Compound, Space group, System, Functional, Remark, Result
Ta, Im-3m, "randomly placed Sb atoms on Ta sites, 3.0 per 100 lattice sites", DFT (PBEsol), -, typical distance from Sb to the nearest Sb 4.79 Å; typical distance from Sb to the nearest Ta 2.87 Å; typical distance from Ta to the nearest Ta 2.81 Å
extra Si atom at an interstitial site near the SiO2/Si3N4 interface, -, "interface 1, 2.3 Å into a-Si3N4, charge +2: bonded to 2 N, charge -2: bonded to 1 N + 3 Si", r2SCAN meta-GGA, one site in one model; its rebonding leaves an atom further out short of a bond; the same calculation in HSE06 missed its lab check, transition level above valence band of amorphous Si3N4 (+1/0) 2.02 eV
hydroxylated (0001) surface of α-Al2O3 with a bridging OH density of 15.3 nm⁻², -, "reaction O-H* + Mn(EtCp)2 → O-Mn(EtCp)* + EtCpH (first ligand exchange), cell cross-section 1.37 nm² parallel to the surface", transition-state theory on r2SCAN+rVV10, this method missed its lab check on barriers; crowded by its periodic images, "log10 of the rate constant of crossing the barrier in s⁻¹ (from the adsorbed state, 100 °C) 1.5; log10 of the rate constant of crossing the barrier in s⁻¹ (from the adsorbed state, 200 °C) 4.0; log10 of the rate constant of crossing the barrier in s⁻¹ (from the adsorbed state, 300 °C) 5.6; log10 of the rate constant of crossing the barrier in s⁻¹ (from the adsorbed state, 400 °C) 6.7"
bimolecular gas-phase exchange GeH3Cl + AlH3 → GeH4 + AlH2Cl, -, -, PBE0-D3(BJ)//ωB97X-D3(BJ), not checked against measurements, reaction enthalpy at 298 K -96.8 kJ/mol
gas-phase dissociative electron attachment e⁻ + Te(NEt2)(OH) → Te(OH)⁻ + NEt2, -, -, PBE0-D3(BJ)//ωB97X-D3(BJ), not checked against measurements, thermochemical threshold energy at 0 K 0.15 eV
amorphous ZnSnO3, -, "reaction Sn-O + H2 → Sn-H + H-O of one molecule with one Sn-O bond, at one 2.09 Å bond picked as typical, with the attacked Sn bonded to 6 O, and the leaving O to 2 Sn and 1 Zn at angles of 98° and 108° to the bond", r2SCAN+rVV10, this method missed its lab check on reaction energies; a learned potential made the glass; other bonds change too; the search is unsure in glasses with a metal; reducing the cations instead may be far more favourable, "reaction energy (from the free gas and the empty glass, negative if favourable) 1.69 eV"
Mg1 Se8 Zn7, F-43m, "Na_{i}, alloy with ordered site occupancies", HSE06 hybrid DFT, a lower state may be missing; this method missed its lab check, highest stable charge 1 e; lowest stable charge 0.00 e
amorphous In-Ga oxide (In:Ga = 2:1), -, "Ga atom (neighbours O at 1.81, 1.89 and 1.90 Å; H at 1.61 Å; nearest metal In at 3.02 Å; 1.61 Å from the defect) at an O vacancy holding one H (charge 0; as H on metal; the missing O was bonded to 2 In and 2 Ga; nearest metals In at 1.8 Å, Ga at 2.1 Å, In at 2.5 Å, Ga at 2.9 Å and In at 3.0 Å)", r2SCAN meta-GGA, a learned potential made the glass; it may ionize in a larger cell; this form is never the stable one in HSE06, net s spin on the atom (in its PAW sphere) 0.017 electrons; net p spin on the atom (in its PAW sphere) 0.029 electrons; net d spin on the atom (in its PAW sphere) 0.003 electrons
reaction Al(CH3)3* → Al(CH3)2* + CH3* on Al-terminated γ-TiAl(110) precovered with 8.8 Cl per nm², -, 1.37 nm² of surface per periodic cell, harmonic transition-state theory on r2SCAN+rVV10//rev-vdW-DF2, the same calculation in rev-vdW-DF2 missed its lab check on clean surfaces' barriers; the surface itself rearranges; the layer rearranges into a lower form than its reference; the layer has a lower arrangement that the search missed; counts from the reactant's rearranged layer; the search may have missed a lower arrangement of the layer; may include a further rebuilding of the surface; the layer is metastable; the slab's lower magnetic state isn't used, "log10 of the backward rate constant in s⁻¹ (300 °C, per site at unit coverages) 1.6"
a-Ga-Zn-O (cation ratio Ga:Zn = 5:1), -, "Ga atom (neighbours O at 1.84, 1.89 and 1.90 Å; H at 1.53 Å; nearest metal Zn at 2.83 Å; 1.53 Å from the defect) at an O vacancy holding one H (charge +1; as H on metal; the missing O was bonded to 3 Ga; nearest metals Ga at 1.7 Å, Ga at 2.7 Å, Ga at 2.8 Å, Ga at 3.1 Å and Ga at 3.4 Å)", r2SCAN meta-GGA, such values missed their lab check; a learned potential made the glass, quadrupole coupling C_Q of ⁷¹Ga -29.7 MHz; field-gradient asymmetry η 0.47
zinc-blende gallium phosphide, -, "As_{Ga}, charge +2, atom: As with 4 P at 2.35 Å, part of the defect", PBEsol ΔSCF on r2SCAN geometries, "such values missed their lab check; metastable, as the same atoms form a lower defect; one k-point can split like atoms by about 0.3 eV; less sure, as charge may have moved towards the hole", core-level As 3d binding-energy shift (relative to As on Ga's site at charge 0) 1.83 eV
zinc-blende boron phosphide, -, "substitutional Cu impurity at the B site, q = -2, no scattering by free electrons or holes", r2SCAN + T-matrix and Boltzmann transport, this method missed its lab check on dopants that give free carriers, threshold defect concentration (lowering the lattice thermal conductivity at 300 K by 10%) 1.3e+18 cm⁻³; threshold defect concentration (lowering the lattice thermal conductivity at 300 K by 50%) 3.4e+19 cm⁻³
ZnInGaO4 (indium gallium zinc oxide), R3m, "Ce_{Zn}, ordered cell, q = +2, no phonon-electron scattering, n_def = 1e20 cm⁻³, isotropic average", r2SCAN + T-matrix and Boltzmann transport, "this method missed its lab check on dopants that give free carriers; the real, disordered material conducts heat much less well", lattice thermal conductivity at 300 K (with only the defect's mass change) 20.5 W/(m K)
Hf2=O• dangling bond near the a-HfO2/1L MoS2 interface, -, at a depth of 1.4 Å in amorphous HfO2 from interface 2, HSE06+D3(BJ), one site in one model; this method missed its lab check, transition level above valence band of monolayer MoS2 (+1/0) 0.31 eV; transition level above valence band of monolayer MoS2 (0/-1) 0.36 eV
the aqueous cleavage of the Si-O bond of SiF3-OAl(OH)2(H2O) (a cluster model of a silicate of Al) by OH⁻, -, "3 further explicit waters, etchant at 1 mol/L, associative path", B3LYP-D4/C-PCM, "this method missed its lab check; rough, as its top isn't a saddle; the metal has fewer neighbors than in many solids, so may react far more easily than its film; the metal may hold too few waters; forms with a further bridge, which can be much lower, were left out", Gibbs energy rise at 25 °C (between the two points that set ωB97M-V's barrier) 37.3 kJ/mol
non-crystalline Ga2O3, -, "O atom (neighbours Ga at 1.87 Å (which has 3 O), Ga at 1.95 Å (5 O), Ga at 1.95 Å (4 O); 1.91 Å from the defect) at an O vacancy with one H 3.0 Å away (charge 0; as H on metal; the missing O was bonded to 3 Ga; the metals nearest to the vacant site are Ga at 1.2 Å, Ga at 1.8 Å, Ga at 2.5 Å, Ga at 3.1 Å and Ga at 3.2 Å)", HSE06 on r2SCAN geometries, a learned potential made the glass; this form is never the stable one in HSE06, net s spin on the atom (in its PAW sphere) 0.004 electrons; net p spin on the atom (in its PAW sphere) 0.073 electrons
NbAl3 (niobium trialuminide), I4/mmm, "D022 lattice held at a constant hydrostatic tension of 2 GPa and strained in tension along [001], other stresses relaxed, stress and strain counted from the hydrostatically loaded state", RPBE, -, true tensile stress (at 15% tensile strain) 23.3 GPa
gas-phase oxidative addition Rh(C2H4)2(acac) + CH3CH2I ⟶ Rh(C2H4)2(C2H5)I(acac), -, acac: acetylacetonate, ωB97X-D3(BJ), -, reaction entropy at 298 K and 1 bar -173.3 J/(mol K); zero-point contribution to the reaction enthalpy 5.0 kJ/mol
m-hafnia, -, "(Si_{Hf} + W_{Hf}) complex, charge +2, atom: W with 7 O at 1.87 to 2.22 Å, part of the defect", r2SCAN ΔSCF, "such values missed their lab check, which had only other elements", core-level W 4f binding-energy shift (relative to W on Hf's site at charge +2) -0.36 eV; initial-state part of the W 4f shift (relative to W on Hf's site at charge +2) -0.41 eV; final-state (screening) part of the W 4f shift (relative to W on Hf's site at charge +2) 0.05 eV
an extra Mg atom in amorphous Ta40W35Si25, -, "relaxed from the largest voids, mean over sites", RPBE on r2SCAN geometries, the same calculation in r2SCAN missed its lab check; a learned potential made the glass; other atoms move most in some hops; the glass settled further at some sites; single hops understate the barrier to diffusion, barrier of the easiest single hop 0.99 eV; solution energy at the easiest hop's saddle (against bulk Mg) 3.00 eV
α-cristobalite SiO2(101) with single silanols (one OH per surface Si) at 4.9 per nm², -, "reaction O-Co(MeCp)* + H2O → O-Co(OH)* + MeCpH (co-reactant's ligand exchange; following O-H* + Co(MeCp)2 → O-Co(MeCp)* + MeCpH; the grafted Co is bonded to one O and one OH of the surface), cell cross-section 1.63 nm² parallel to the surface", r2SCAN+rVV10, this method missed its lab check on barriers; a higher saddle may lie on the way; a spin crossing wasn't calculated; the reference surface relaxed to a lower form, "activation barrier (from the adsorbed state) 1.15 eV; transition-state energy (relative to the separated reactants) 0.30 eV; reverse barrier (from the adsorbed products) 0.86 eV; overall barrier (largest rise from any state to a later one, desorption included) 1.59 eV"
bare Ti(0001), -, "O atom (in C2H3O; bonded to C, and to 3 Ti of the surface) of reacted acetic acid (split into C2H3O (on Ti) and OH (on Ti)), coverage 0.84 per nm²", r2SCAN on r2SCAN+rVV10 geometries, other products may be lower, "Bader charge of O (ground state) -1.27 e; Bader charge of O (with the core hole, counting its charge) -0.80 e; adsorbate's gain of Bader electrons with the core hole (which overstates the charge transfer) 0.61"
aqueous-phase Ge–O bond scission by F⁻ in the Ge(OH)3-OSiH3 model cluster for the oxide of SiGe, -, "1 explicit waters beyond the reactants, c(etchant) = 1 mol/L, associative", ωB97M-V/SMD//B3LYP-D4, "this method missed its lab check; with so few waters the separated reactants lie too high, so the etchant seems too reactive", electronic energy of the reactant complex relative to the separated reactants -64.1 kJ/mol; electronic energy of the first transition state relative to the separated reactants (Ge-F forms) -63.8 kJ/mol; electronic energy of the intermediate relative to the separated reactants (adduct) -93.7 kJ/mol; electronic energy of the second transition state relative to the separated reactants (Ge-O breaks) -33.5 kJ/mol; electronic energy of the product complex relative to the separated reactants -81.1 kJ/mol
Co (cobalt), Fm-3m, "Ti_Co-N_i pair, 3.92 Å pair in a 108-site cell, 1 host atom common to both first shells, N–Co coordination number 6", r2SCAN meta-GGA, -, change in the relaxation volume on pairing -0.1 Å³; largest displacement of a host atom 0.12 Å; Bader charge of Ti 1.32 e; shortest Ti-Co distance 2.45 Å; displacement of Ti off the lattice site 0.01 Å; Bader charge of N -1.21 e